DFT results

According to r2SCAN, Ba₂CuHgO₄ in P4/mmm has a Cu–O nearest-neighbor distance of 1.94 Å, a Hg–O nearest-neighbor distance of 1.98 Å and a Ba–O nearest-neighbor distance of 2.71 Å.
At the r2SCAN+rVV10 level, K₂Sn₂S₅ in C2/c shows a Sn–S nearest-neighbor distance of 2.42 Å and a K–S nearest-neighbor distance of 3.09 Å.
According to r2SCAN+rVV10, KCeSe₄ in P4/nbm has a shortest Se–Se distance of 2.40 Å, a Ce–Se nearest-neighbor distance of 3.07 Å and a K–Se nearest-neighbor distance of 3.41 Å.
According to r2SCAN+U, Sr₂MoO₄ in Immm has a Mo–O nearest-neighbor distance of 1.95 Å and a Sr–O nearest-neighbor distance of 2.42 Å.
At the r2SCAN level, Ba₃Zn₆Si₄TeO₂₀ in C2/m shows a Si–O nearest-neighbor distance of 1.61 Å, a Te–O nearest-neighbor distance of 1.89 Å, a Zn–O nearest-neighbor distance of 1.93 Å and a Ba–O nearest-neighbor distance of 2.53 Å.
At the r2SCAN+rVV10 level, SrGeBr₄ in C2 shows a Ge–Br nearest-neighbor distance of 2.55 Å and a Sr–Br nearest-neighbor distance of 3.03 Å.
At the r2SCAN level, Cu₂CdSiSe₄ in I4̄2m shows a Si–Se nearest-neighbor distance of 2.30 Å, a Cu–Se nearest-neighbor distance of 2.41 Å and a Cd–Se nearest-neighbor distance of 2.66 Å.
At the r2SCAN+rVV10 level, Eu₂CdAs₂ in Cmc2₁ shows a Cd–As nearest-neighbor distance of 2.67 Å and a Eu–As nearest-neighbor distance of 2.98 Å.
According to r2SCAN, Ba3Al10GeO20 in C2/m has an Al–O nearest-neighbor distance of 1.74 Å, a Ge–O nearest-neighbor distance of 1.86 Å and a Ba–O nearest-neighbor distance of 2.59 Å.
According to r2SCAN, beta-NaFeO2-type MgSnN₂ has a Sn–N nearest-neighbor distance of 2.06 Å and a Mg–N nearest-neighbor distance of 2.09 Å.
At the r2SCAN+U level, LiVSi₂O₆ pyroxene shows a Si–O nearest-neighbor distance of 1.60 Å, a V–O nearest-neighbor distance of 1.92 Å and a Li–O nearest-neighbor distance of 2.02 Å.
At the r2SCAN level, La₃Ga₅O₁₂ in Ia3̄d shows a Ga–O nearest-neighbor distance of 1.86 Å and a La–O nearest-neighbor distance of 2.45 Å.
At the r2SCAN+U level, BiNiTeO6 in P-31c shows a Te–O nearest-neighbor distance of 1.93 Å, a Ni–O nearest-neighbor distance of 1.98 Å and a Bi–O nearest-neighbor distance of 2.34 Å.
According to r2SCAN+rVV10, ordered MgTe₀.₇₅Se₀.₂₅ in R3m has a Mg–Se nearest-neighbor distance of 2.57 Å and a Mg–Te nearest-neighbor distance of 2.76 Å.
At the r2SCAN level, Ca₃Cu₂O₄Cl₂ in I4/mmm shows a Cu–O nearest-neighbor distance of 1.92 Å, a Ca–O nearest-neighbor distance of 2.46 Å and a Cu–Cl nearest-neighbor distance of 2.79 Å.
According to r2SCAN, Sr₂CuO₂Cl in R3̄m has a Cu–O nearest-neighbor distance of 1.79 Å, a Sr–O nearest-neighbor distance of 2.41 Å and a Sr–Cl nearest-neighbor distance of 3.14 Å.
According to r2SCAN+U, CuNiF₄ in P2₁/c has a Cu–F nearest-neighbor distance of 1.87 Å and a Ni–F nearest-neighbor distance of 1.98 Å.
According to r2SCAN, Rb3NaRu2O8 in P-3m1 has a Ru–O nearest-neighbor distance of 1.74 Å, a Na–O nearest-neighbor distance of 2.41 Å and a Rb–O nearest-neighbor distance of 2.72 Å.
At the r2SCAN level, SrAg₂O₃ in Pmmn shows an Ag–O nearest-neighbor distance of 2.06 Å and a Sr–O nearest-neighbor distance of 2.41 Å.
According to r2SCAN, Na₅CuO₂S in P4/mmm has a Cu–O nearest-neighbor distance of 1.78 Å, a Na–O nearest-neighbor distance of 2.26 Å and a Na–S nearest-neighbor distance of 2.98 Å.
At the r2SCAN+rVV10 level, CuAuIn₂Te₄ in I4̄ shows a Cu–Te nearest-neighbor distance of 2.57 Å, an Au–Te nearest-neighbor distance of 2.72 Å and an In–Te nearest-neighbor distance of 2.81 Å.
According to r2SCAN, ordered K₀.₂₅Li₀.₇₅BO₂ in R3̄ has a B–O nearest-neighbor distance of 1.34 Å, a Li–O nearest-neighbor distance of 1.87 Å and a K–O nearest-neighbor distance of 2.66 Å.
According to r2SCAN+U, Ti₂OF₅ in Imm2 has a Ti–O nearest-neighbor distance of 1.80 Å and a Ti–F nearest-neighbor distance of 1.96 Å.
At the r2SCAN level, Sr3Ru2O7 in Ccce shows a Ru–O nearest-neighbor distance of 1.98 Å and a Sr–O nearest-neighbor distance of 2.47 Å.
At the r2SCAN+U+rVV10 level, FeCl2·2H2O in C2/m shows an O–H nearest-neighbor distance of 0.98 Å, a Fe–O nearest-neighbor distance of 2.05 Å and a H–Cl nearest-neighbor distance of 2.18 Å.
According to r2SCAN+rVV10, RbLaSe₂ in R3̄m has a La–Se nearest-neighbor distance of 3.03 Å and a Rb–Se nearest-neighbor distance of 3.46 Å.
According to r2SCAN, ordered Hf₀.₅Ti₀.₅O₂ in I4₁md has a Ti–O nearest-neighbor distance of 1.94 Å and a Hf–O nearest-neighbor distance of 2.06 Å.
According to r2SCAN, BaNb₂O₆ in Pmma has a Nb–O nearest-neighbor distance of 1.94 Å and a Ba–O nearest-neighbor distance of 2.80 Å.
At the r2SCAN+rVV10 level, Cu2HgSnTe3Se in Cm shows a Cu–Se nearest-neighbor distance of 2.41 Å, a Cu–Te nearest-neighbor distance of 2.56 Å, a Sn–Se nearest-neighbor distance of 2.61 Å and a Hg–Se nearest-neighbor distance of 2.72 Å.
At the r2SCAN+rVV10 level, SmSI in R-3m shows a Sm–S nearest-neighbor distance of 2.74 Å and a Sm–I nearest-neighbor distance of 3.30 Å.
At the r2SCAN+U level, Mg₂MoO₄ in P4₁22 shows a Mg–O nearest-neighbor distance of 1.99 Å and a Mo–O nearest-neighbor distance of 1.99 Å.
According to r2SCAN+rVV10, Li₂Sn(OH)₆·2H₂O in P2₁/c has an O–H nearest-neighbor distance of 0.98 Å, a Li–O nearest-neighbor distance of 1.93 Å and a Sn–O nearest-neighbor distance of 2.06 Å.